Computed values

1. KIn3Ga2O8 (space group R-3m): r²SCAN energy of formation -1.91 eV/atom
2. Mo7Se8 (space group P-1, #2): r²SCAN energy of formation -0.55 eV/atom
3. Na8Ca (space group I4/mmm, #139): r²SCAN energy of formation 0.03 eV/atom
4. TiTa3PbB4 (space group Immm, #71): r²SCAN energy of formation -0.74 eV/atom